Calculated properties

At the r2SCAN + one-dimensional multiphonon theory with HSE06 coupling level, Si on C's site next to interstitial F in 4H-SiC [P63mc] (on the quasi-cubic site of C, net spin 1 μB at charge +2 and 0 μB at charge +1, in a metastable form at charge +1) (remark: one charge is never the lowest (negative U); the carrier changes its orbital on the way; one charge would lose its carrier to a band; from an extrapolated curve; other routes probably dominate; such values missed their lab check badly, and real capture can be far faster) shows a direct NMP electron capture cross section, 300 K, charge state +2 of 7.2e-22 cm².